First-principles data

We ran r2SCAN meta-GGA on KCuFe2S4 (space group No. 9) and found that its net spin moment is 0.00 Bohr magnetons per atom.